First-principles data

According to DFT-LDA, a Cl<sub>Te</sub> center (next to 3 In) in AgIn<sub>2</sub>Te<sub>3</sub>I (Cm, no. 8) (with 16.7% chlorine) has a computed HOMO-LUMO gap of 0.000 eV.

According to DD-PBE0, a Ge<sub>N</sub> center (site 2 of 2) in CaSiN<sub>2</sub> (Pna2<sub>1</sub>, no. 33) (1/16 substitution) has a computed HOMO-LUMO gap of 1.954 eV, a total spin magnetic moment of the cell of 1 μB and a highest spin magnetic moment among all atomic sites of 0.261 μB.

According to r²SCAN+rVV10, HCuTlSeO<sub>5</sub> (P2<sub>1</sub>/m, no. 11) (remark: not the ground state) has a computed HOMO-LUMO gap of 1.304 eV.

At the DFT (PBEsol) level, a Cl<sub>O</sub> center in Ba<sub>3</sub>NiN<sub>2</sub>O (P4/mmm, no. 123) (1/4 substitution) shows a computed HOMO-LUMO gap of 0.000 eV.

According to rVV10, a Bi<sub>Te</sub> center (next to 2 Cd and 2 Hg) in Cd<sub>5</sub>Hg<sub>3</sub>Se<sub>6</sub>Te<sub>2</sub> (P1, no. 1) (1/4 substitution) has a computed HOMO-LUMO gap of 0.000 eV.

At the HSE06 hybrid DFT level, Ge<sub>2</sub>MgSb<sub>7</sub>Te<sub>14</sub> (P3m1, no. 156) (middle dopant pair) shows a computed HOMO-LUMO gap of 0.000 eV.

At the DD-RSH-CAM level, Pt-site Ga (Ga_Pt) in PtCs2Cl4 (P4/mmm, No. 123) (1 in 4) shows a computed HOMO-LUMO gap of 3.218 eV, a total spin magnetic moment of the cell of 1 μB and a highest spin magnetic moment among all atomic sites of 0.343 μB.

At the r2SCAN meta-GGA level, a Sb<sub>S</sub> center (next to 3 Mo) in WMoSTe<sub>3</sub> (P3m1, no. 156) (1/6 substitution) shows a computed HOMO-LUMO gap of 0.000 eV.

At the mBEEF level, Zn4In4PO9 (R3m) (middle pair) (remark: doubtful) shows a computed HOMO-LUMO gap of 0.132 eV.

At the RS-DDH level, a neutral F interstitial in Rb2NaInF6 (Fm-3m) (30-atom cell) shows a computed HOMO-LUMO gap of 6.710 eV, a total spin magnetic moment of the cell of 1 μB and a highest spin magnetic moment among all atomic sites of 0.495 μB.

According to r²SCANh, MgCu<sub>2</sub>P<sub>2</sub>O<sub>8</sub> (P1, no. 1) has a computed HOMO-LUMO gap of 2.732 eV and a highest spin magnetic moment among all atomic sites of 0.781 μB.

According to r²SCAN+D3(BJ)-ATM, a neutral Cu interstitial in CsBiO2 (C2/c) (32-atom cell) has a computed HOMO-LUMO gap of 0.735 eV.